Simulation summary

[LDA] ordered SiS1.5Se0.5 [Cm, monoclinic], As(S) defect (site 2 of 3), 1/24 substitution: net spin moment of the cell = 1.001 μB, largest spin moment on one atom = 0.309 μB
[PBEsol] Gd2ZnO4 [C2/m, monoclinic], neutral V(Zn) defect, periodic cell with 28 atoms: net spin moment of the cell = 54 μB, largest spin moment on one atom = 6.830 μB
[r2SCAN] MnGa2S2Se2 [C2, monoclinic], Pb(Ga) defect (site 1 of 2), 1/10 substitution: net spin moment of the cell = 24 μB, largest spin moment on one atom = 4.388 μB
[r2SCAN] gamma-CuMoO4 [P-1], In substituting for Cu (site 2 of 3), 1 in 6 (remark: doubtful: two programs disagree under PBEsol): net spin moment of the cell = 4 μB